| Compound | System | Method | Remark | ¹⁷O C_Q [MHz] |
|---|---|---|---|---|
| a-InGaZnO4 (cooling rate 3 K/ps) | O atom (bonded to 2 In, 1 Ga and 1 Zn; 2.76 Å from the defect) at interstitial H (charge -1; as H on metal; nearest metals In at 1.8 Å, Ga at 2.7 Å, Zn at 2.9 Å, Ga at 2.9 Å and In at 2.9 Å) | HSE06 on r2SCAN geometries | such values missed their lab check; a learned potential made the glass; usually not the lowest form at this charge; includes a lasting rearrangement of the glass | -2.57 |